NbSi2 in P6222, randomly placed Nb vacancies, 3.2 per 100 lattice sites, or 10% of the Nb sites by PBEsol → density 5.43 g/cm³, volume change from the perfect crystal with as many sites (uncertain by 0.5 points or more) -0.9 %
a-InZnO (In:Zn = 5:1), O atom (bonded to 4 In; 3.03 Å from the defect) (the lower in coupling of 2 such) at an O vacancy holding one H (charge +1; as H on metal; the missing O was bonded to 3 In and 1 Zn; nearest metals In at 2.0 Å, Zn at 2.5 Å, In at 2.6 Å, In at 2.8 Å and In at 3.0 Å) by LAK on r2SCAN geometries (remark: such values missed their lab check; a learned potential made the glass) → quadrupole coupling C_Q of ¹⁷O 1.18 MHz
OsHfSi in P-62m, No. 189, geometry optimized at the r²SCAN level by PBEsol + Boltzmann transport with a constant mean free path (remark: not checked against measurements) → transverse orbital magnetoresistance Δρ/ρ (averaged over three axes, with field times mean free path at 100 T nm) 1.7 %, transverse orbital magnetoresistance Δρ/ρ (averaged over three axes, with field times mean free path at 1000 T nm) 56 %, longitudinal orbital magnetoresistance Δρ/ρ (averaged over three axes, with field times mean free path at 100 T nm) 0.72 %, longitudinal orbital magnetoresistance Δρ/ρ (averaged over three axes, with field times mean free path at 1000 T nm) 13 %
gaseous GaH2(NiPr2), name: (diisopropylamido)dihydridogallium by ωB97M-V//ωB97X-D3(BJ) → vertical ionization energy 7.94 eV
isolated system of one neutral silicon atom and one neutral tin atom, most stable electronic state found, E = 0 for the dissociated atoms by scalar-relativistic Hartree-Fock (remark: not checked against measurements) → interaction energy (1.3 Å apart) 33.90 eV, interaction energy (1.4 Å apart) 23.25 eV, interaction energy (1.5 Å apart) 15.88 eV, interaction energy (1.6 Å apart) 10.68 eV, interaction energy (1.8 Å apart) 4.429 eV, interaction energy (2 Å apart) 1.004 eV
reaction star-C4* → CCC* + C* on Al/Ni-terminated NiAl(110), star-C4: three bare carbon atoms around a fourth by harmonic transition-state theory on rev-vdW-DF2 (remark: this method missed its lab check on barriers) → log10 of the forward rate constant in s⁻¹ (200 °C) 5.6, log10 of the forward rate constant in s⁻¹ (300 °C) 7.0, log10 of the forward rate constant in s⁻¹ (400 °C) 7.9, log10 of the backward rate constant in s⁻¹ (300 °C, per site at unit coverages) -4.1
the gas-phase dissociative electron attachment e⁻ + SnEt2 → SnEt⁻ + C2H5 by CCSD(T)//ωB97X-D3(BJ) (remark: not checked against measurements) → thermochemical threshold energy at 0 K 1.22 eV
4H-SiC:Al (P63mc, [Al] = 1.0×10²¹ cm⁻³, 2.08% of Si sites), periodic neutral impurity centers of 3m symmetry, hexagonal site with a first shell of 4 C, pristine r2SCAN lattice vectors, non-SOC calculation by HSE06 on r2SCAN geometries (remark: not checked against measurements; another form is close in energy, and other methods may prefer it) → band velocity relative to the undoped band's (corrected for the array's band folding, at the Fermi surface) 0.98, spectral weight kept by the unfolded band (at the Fermi surface) 90 %, share of the band on Al (at the Fermi surface) 1.8 %, share of the band on the replaced atom before doping (at the Fermi surface) 0.5 %
the reaction Al(CH3CH(CH2)CH3)3Cl* + Ta(CH3)3Cl* → Al(CH3CH(CH2)CH3)2Cl* + Ta(CH3CH(CH2)CH3)(CH3)3Cl* on Al-terminated Al3Ta(110) by r2SCAN+rVV10//rev-vdW-DF2 (remark: this method puts whole depositions too far uphill; a pose with a barely broken bond is lower) → reaction energy (each species adsorbed separately) 0.51 eV
4H-SiC, substitutional aluminum on the carbon site (Al_C), lowest-energy configuration for each charge state by HSE06 (remark: the same atoms are lower as another defect; not checked against measurements) → change in formation energy at a hydrostatic volume change of -1.5% (charge 0) 400 meV, change in formation energy at a hydrostatic volume change of +1.5% (charge 0) -393 meV, change in formation energy at -2% biaxial strain in the (001) plane (charge 0) 822 meV, change in formation energy at +2% biaxial strain in the (001) plane (charge 0) -851 meV, change in formation energy at +1% strain under uniaxial stress along [100] in the most favourable orientation (charge 0) -223 meV
the reaction Ti(N(CH3)2)2Cl2* → Ti(N(CH3)2)Cl2* + N(CH3)2* on Si-terminated C54-TiSi2(111) precovered with 17.6 Si per nm², 1.36 nm² cell by rev-vdW-DF2 (remark: the layer has a lower arrangement that the search missed; the saddle has no imaginary mode on a rigid slab; counts from the reactant's rearranged layer; the search may have missed a lower arrangement of the layer; DFT didn't follow the whole path) → Ti-N distance in the transition state (breaking bond) 1.94 Å, net Bader charge on the adsorbate in the transition state -0.02 e, zero-point correction to the forward barrier 0.01 eV
isolated system of one neutral magnesium atom and one neutral gold atom, lowest electronic state found, head-on collision, vs. center-of-mass energy by scalar-relativistic Hartree-Fock (remark: not checked against measurements) → distance of closest approach (at 1 eV) 1.977 Å, distance of closest approach (at 3 eV) 1.819 Å, distance of closest approach (at 10 eV) 1.574 Å, distance of closest approach (at 30 eV) 1.320 Å, distance of closest approach (at 100 eV) 1.039 Å, distance of closest approach (at 300 eV) 0.791 Å
elementary step SiH3Cl* → SiH3* + Cl* at the Co/Si-terminated (110) surface of CoSi2 by RPBE//rev-vdW-DF2 (remark: not checked against measurements) → reaction energy (each species adsorbed separately) -0.76 eV
gas-phase DEA reaction e⁻ + OsCl → Os⁻ + Cl by CCSD(T)//ωB97X-D3(BJ) (remark: not checked against measurements; includes a large, rough spin-orbit shift) → thermochemical threshold energy at 0 K 2.47 eV
a-In–Ga–Zn–O with cation ratio In:Ga:Zn = 2:1:1, O atom (bonded to 2 In and 1 Ga; 3.66 Å from the defect) at interstitial H (charge -1; as H on metal; nearest metals In at 1.9 Å, In at 2.0 Å, Ga at 3.2 Å, Ga at 3.3 Å and In at 3.3 Å) by LAK on r2SCAN geometries (remark: such values missed their lab check; a learned potential made the glass; usually not the lowest form at this charge) → quadrupole coupling C_Q of ¹⁷O 4.22 MHz
c-BN, substitutional hafnium on the boron site (Hf_B), 1×10²⁰ cm⁻³ of defects in the +1 charge state, neglecting phonon-carrier scattering by r2SCAN + T-matrix and Boltzmann transport (remark: this method missed its lab check on dopants that give free carriers; the defect's scattering is probably a little low) → lattice thermal conductivity at 200 K 259 W/(m K), lattice thermal conductivity at 400 K 249 W/(m K), lattice thermal conductivity at 600 K 226 W/(m K)
bare W(110) surface, ordered monolayer of the phosphonic acid C6H7O3P (R-PO(OH)2 → RPO3H* + ½ H2, R = phenyl), coverage 3.54 molecules nm⁻², 1 per surface cell by optB88-vdW on rev-vdW-DF2 geometries (remark: this kind of calculation missed its lab check; such changes were mostly too negative; noisy by about 0.05 eV) → change in work function on coating -2.24 eV
a-InGaZnO4 (cooling rate 270 K/ps), O atom (of a hydroxyl; neighbours Zn at 2.04 Å (which has 4 O), Zn at 2.08 Å (4 O), Ga at 2.17 Å (3 O); H at 0.979 Å; 0.98 Å from the defect) at interstitial H (charge -1; as a hydroxyl; nearest metals Zn at 2.4 Å, Zn at 2.5 Å, Ga at 2.5 Å, Zn at 2.9 Å and Zn at 3.1 Å) by r2SCAN (remark: such values missed their lab check; a learned potential made the glass; metals trap two of the electrons, and in HSE06 such forms are almost never as stable as charge +1) → quadrupole coupling C_Q of ¹⁷O -5.33 MHz, field-gradient asymmetry η 0.78
a-InZnO (In:Zn = 1:1), O atom (bonded to 2 In and 1 Zn; 2.98 Å from the defect) at an O vacancy holding one H (charge +1; as H on metal; the missing O was bonded to 2 In and 1 Zn; nearest metals In at 2.0 Å, Zn at 2.1 Å, In at 2.2 Å, In at 3.1 Å and Zn at 3.7 Å) by LAK on r2SCAN geometries (remark: such values missed their lab check; a learned potential made the glass; the sign means little, as η is near 1) → quadrupole coupling C_Q of ¹⁷O -4.34 MHz
zinc-blende-type AlN alloyed with Mg and Zr at cation fractions of 25% and 25%, respectively, relaxed lattice parameters and positions (zero stress), one Al24Mg12Zr12N48 SQS, no configurational averaging by r2SCAN (remark: the same calculation in HSE06 missed its lab check) → calculated band gap (counting any defect levels) 1.9 eV
a-In–Ga–Zn–O with cation ratio In:Ga:Zn = 1:3:2, Ga atom (bonded to 4 O at 1.84 to 1.94 Å), defect-free, melt-quenched sample 3 by r2SCAN (remark: such values missed their lab check; a learned potential made the glass) → quadrupole coupling C_Q of ⁷¹Ga 33.0 MHz, field-gradient asymmetry η 0.17
diffusion of the Si self-interstitial along the (103)[010] symmetric tilt grain boundary in C11b WSi2 by PBEsol (remark: not checked against measurements) → segregation energy from the same defect in bulk WSi2 (negative if bound) -1.65 eV
gaseous SiCl2(NMe2), name: dichloro(dimethylamido)silicon by ωB97M-V//ωB97X-D3(BJ) (remark: not checked against measurements) → vertical ionization energy 7.69 eV, adiabatic ionization energy 6.55 eV, vertical electron affinity 1.20 eV, adiabatic electron affinity 2.39 eV, anion vertical detachment energy 3.33 eV
gas-phase dissociative ionization e⁻ + YH(vinyl)2 → YH(vinyl)⁺ + C2H3 + 2 e⁻ by B2GP-PLYP-D3(BJ)//ωB97X-D3(BJ) (remark: not checked against measurements) → thermochemical threshold energy at 0 K 9.26 eV
bare monoclinic HfO2(-111), ordered monolayer of the phosphonic acid C12H11O3P (R-PO(OH)2 → RPO3H* + H*, R = biphenyl-4-yl, H* on a surface anion) by optB88-vdW on rev-vdW-DF2 geometries (remark: not checked against measurements; a small difference, which magnifies errors; at one density or more, a proton has passed between the heads, so the equation gives their average form) → reaction energy per added molecule (on going from 2.29 to 4.58 per nm², negative if favourable) -2.8 eV
fluorine-terminated silicon (111) with one Si-F bond per top-layer atom, etch step (*Si)3SiF + H2O(g) → (*Si)2SiF(OH) + *SiH (H2O breaking the Si-Si back bond), simulation box with 1.15 nm² in-plane area by r2SCAN+rVV10 (remark: not checked against measurements) → adsorption energy before reaction (negative if bound) -0.29 eV, reaction energy (from the separated reactants to the product) -0.36 eV
Cl solute at the CSL-matched Rh(111)‖Ti(0001) interface, areal solute density 1/1.00 nm⁻², commensurate 16:13 surface cells, θ = 13.9°, ε(Ti) = 1.6%, 1.6% by r2SCAN (remark: this method missed its lab check; an idealized interface, with no sites tried inside the Ti; a lower, rearranged form isn't counted; the conductor would break within itself first) → Rice-Wang change in the work of separation per solute atom (negative if embrittling) (solute on the Ti fracture surface) -5.71 eV, change in the work of separation per area (solute on the Ti fracture surface) -0.91 J/m²
product complex of the gas-phase ligand exchange Mo(N(CH3)2)4 + SiH2Cl2 → Mo(N(CH3)2)3Cl + SiH2ClN(CH3)2, S = 0 by ωB97X-D3(BJ) → entropy at 298 K and 1 bar relative to the separated reactants -215.7 J/(mol K), N-Si distance (additional bond between the two reactants) 2.01 Å, N-Si Mayer bond order (additional bond between the two reactants) 0.52, total Hirshfeld charge on the first reactant's atoms 0.43 e
elementary step CH2C(O)CHC(O)CHO* + * → CH2C(O)CHC(O)CO* + H* on Cu(111) by harmonic transition-state theory on optB88-vdW//rev-vdW-DF2 (remark: the same calculation in rev-vdW-DF2 missed its lab check on barriers) → log10 of the forward rate constant in s⁻¹ (200 °C) 4.4, log10 of the forward rate constant in s⁻¹ (300 °C) 6.0, log10 of the forward rate constant in s⁻¹ (400 °C) 7.1, log10 of the backward rate constant in s⁻¹ (300 °C, per site at unit coverages) 9.2
PH3 on Al/Co-terminated CoAl(110) by rev-vdW-DF2 (remark: this method missed its lab check on binding energies) → harmonic free energy of adsorption at 10 Pa (200 °C) -0.50 eV, harmonic free energy of adsorption at 10 Pa (300 °C) -0.28 eV, harmonic free energy of adsorption at 10 Pa (400 °C) -0.05 eV
amorphous In-Ga-Zn oxide (In:Ga:Zn = 3:2:1), O atom (bonded to 2 In and 1 Ga; 2.09 Å from the defect) at an O vacancy holding one H (charge -1; as H on metal; the missing O was bonded to 3 In and 1 Ga; nearest metals Ga at 1.6 Å, In at 1.7 Å, In at 2.3 Å, In at 2.5 Å and Ga at 3.7 Å) by HSE06 on r2SCAN geometries (remark: such values missed their lab check; a learned potential made the glass; it may ionize in a larger cell; metals trap two of the electrons, and in HSE06 such forms are almost never as stable as charge +1) → quadrupole coupling C_Q of ¹⁷O 5.72 MHz
B1-phase AlN with Yb occupying 8.33% of cation sites, relaxed lattice parameters and positions (zero stress), one Al44Yb4N48 SQS, no configurational averaging by HSE06 on r2SCAN+rVV10 geometries (remark: the same calculation in r2SCAN+rVV10 missed its lab check) → energy relative to the wurtzite phase 313.1 meV per formula unit